## La$_2$InSi$_2$ (space group P4/mbm, tetragonal), neutral La-on-In antisite defect, simulation box of 30 atoms
r2SCAN meta-GGA results
density of states within about 0.4 eV of the Fermi energy: 0.482 states/eV per atom